r²SCAN gives IrRhTa2Ge2 [Pm, #6] a m*_DOS (electrons) of 0.66 m₀, an effective density of states at the conduction band edge at 300 K of 1.3e+19 cm^-3, a CB1–CB2 separation of 0.00 eV, a hole effective mass of 0.84 m₀, a hole DOS mass m_dh of 1.8 m₀ and a valence-band effective DOS at 300 K of 5.9e+19 cm^-3. r²SCAN gives LuHPo [P-6m2, #187] a m*_DOS (electrons) of 1.1 m₀, an effective density of states at the conduction band edge at 300 K of 2.7e+19 cm^-3, a CB1–CB2 separation of 1.40 eV, a hole effective mass of 0.24 m₀, a hole DOS mass m_dh of 0.27 m₀ and a valence-band effective DOS at 300 K of 3.6e+18 cm^-3. r²SCAN+rVV10 predicts that SbSeI [Pnma] has a m*_DOS (electrons) of 1.0 m₀, an effective density of states at the conduction band edge at 300 K of 2.6e+19 cm^-3, a CB1–CB2 separation of 0.00 eV, a hole effective mass of 1.2 m₀, a hole DOS mass m_dh of 3.7 m₀ and a valence-band effective DOS at 300 K of 1.8e+20 cm^-3. r²SCAN+rVV10 gives C12H8Br2O [Ccc2, #37] a m*_DOS (electrons) of 2.8 m₀, an effective density of states at the conduction band edge at 300 K of 1.2e+20 cm^-3, a CB1–CB2 separation of 0.42 eV, a hole effective mass of 3.1 m₀, a hole DOS mass m_dh of 6.9 m₀ and a valence-band effective DOS at 300 K of 4.5e+20 cm^-3. r²SCAN gives PaCaO2N [I4/mcm, #140] a m*_DOS (electrons) of 4.9 m₀, an effective density of states at the conduction band edge at 300 K of 2.7e+20 cm^-3, a CB1–CB2 separation of 0.17 eV, a hole effective mass of 0.98 m₀, a hole DOS mass m_dh of 1.8 m₀ and a valence-band effective DOS at 300 K of 6.3e+19 cm^-3. r²SCAN+rVV10 predicts that KRbGeBr4 [I4mm, #107] has a m*_DOS (electrons) of 0.87 m₀, an effective density of states at the conduction band edge at 300 K of 2e+19 cm^-3, a CB1–CB2 separation of 0.00 eV, a hole effective mass of 0.15 m₀, a hole DOS mass m_dh of 0.59 m₀ and a valence-band effective DOS at 300 K of 1.1e+19 cm^-3. r²SCAN+rVV10 gives UBa2As3 [C2/m, #12] a m*_DOS (electrons) of 5.7 m₀, an effective density of states at the conduction band edge at 300 K of 3.4e+20 cm^-3, a separation between the lowest conduction band and the next one of the same spin of 0.00 eV, a hole effective mass of 2.2 m₀, a hole DOS mass m_dh of 5.5 m₀ and a valence-band effective DOS at 300 K of 3.2e+20 cm^-3. r²SCAN gives ZnK2GeO4 [Pca2_1, #29] a m*_DOS (electrons) of 0.40 m₀, an effective density of states at the conduction band edge at 300 K of 6.5e+18 cm^-3, a CB1–CB2 separation of 0.62 eV, a hole effective mass of 35 m₀, a hole DOS mass m_dh of 15 m₀ and a valence-band effective DOS at 300 K of 1.4e+21 cm^-3. r²SCAN predicts that Zn2Cd2SF6 [Fd-3m, #227] has a m*_DOS (electrons) of 0.38 m₀, an effective density of states at the conduction band edge at 300 K of 5.8e+18 cm^-3, a CB1–CB2 separation of 2.76 eV, a hole effective mass of 2.4 m₀, a hole DOS mass m_dh of 10 m₀ and a valence-band effective DOS at 300 K of 8.4e+20 cm^-3. r²SCAN predicts that NiSiSe [Pca2_1, #29] has a m*_DOS (electrons) of 1.2 m₀, an effective density of states at the conduction band edge at 300 K of 3.2e+19 cm^-3, a CB1–CB2 separation of 0.12 eV, a hole effective mass of 0.36 m₀, a hole DOS mass m_dh of 1.0 m₀ and a valence-band effective DOS at 300 K of 2.7e+19 cm^-3. r²SCAN+rVV10 gives RbNa2BiCl6 [R3] a m*_DOS (electrons) of 1.3 m₀, an effective density of states at the conduction band edge at 300 K of 3.7e+19 cm^-3, a CB1–CB2 separation of 0.34 eV, a hole effective mass of 9.2 m₀, a hole DOS mass m_dh of 14 m₀ and a valence-band effective DOS at 300 K of 1.3e+21 cm^-3. r²SCAN+rVV10 gives BiAg2Rb4As [Amm2, #38] a m*_DOS (electrons) of 0.26 m₀, an effective density of states at the conduction band edge at 300 K of 3.3e+18 cm^-3, a CB1–CB2 separation of 0.14 eV, a hole effective mass of 3.4 m₀, a hole DOS mass m_dh of 7.7 m₀ and a valence-band effective DOS at 300 K of 5.3e+20 cm^-3. r²SCAN+U gives V3O4F2 [Pmn2_1, #31] a m*_DOS (electrons) of 5.5 m₀, an effective density of states at the conduction band edge at 300 K of 3.2e+20 cm^-3, a separation between the lowest conduction band and the next one of the same spin of 0.00 eV, an energy separation to the opposite-spin conduction band minimum of 1.26 eV, a hole effective mass of 4.0 m₀ and a hole DOS mass m_dh of 3.2 m₀. r²SCAN+U predicts that LaCrO3 [R-3c] has a m*_DOS (electrons) of 6.4 m₀, an effective density of states at the conduction band edge at 300 K of 4.1e+20 cm^-3, a separation between the lowest conduction band and the next one of the same spin of 0.00 eV, a hole effective mass of 4.3 m₀, a hole DOS mass m_dh of 8.8 m₀ and a valence-band effective DOS at 300 K of 6.6e+20 cm^-3. r²SCAN+U+rVV10 gives CeFeI6 [P-31m] a m*_DOS (electrons) of 19 m₀, an effective density of states at the conduction band edge at 300 K of 2.2e+21 cm^-3, a separation between the lowest conduction band and the next one of the same spin of 0.03 eV, a hole effective mass of 1.4 m₀, a hole DOS mass m_dh of 1.9 m₀ and a valence-band effective DOS at 300 K of 6.6e+19 cm^-3. r²SCAN predicts that Mo2TbRbO8 [P-3m1, #164] has a m*_DOS (electrons) of 2.8 m₀, an effective density of states at the conduction band edge at 300 K of 1.2e+20 cm^-3, a CB1–CB2 separation of 0.00 eV, a hole effective mass of 4.0 m₀, a hole DOS mass m_dh of 11 m₀ and a valence-band effective DOS at 300 K of 8.7e+20 cm^-3.